{"formula": "LiMg₂Ag (110) surface", "sg": "Fm3̄m", "case": "9.4 Å film", "xc": "r2SCAN+rVV10", "remark": "doubtful: it includes the strain energy of another functional's geometry", "surface energy [J m-2]": 0.99}
{"formula": "In2GaSb3", "sg": "Imm2", "case": "(010) surface, 6.8 Å film", "xc": "LDA", "computed band gap E_g [eV]": 0.00}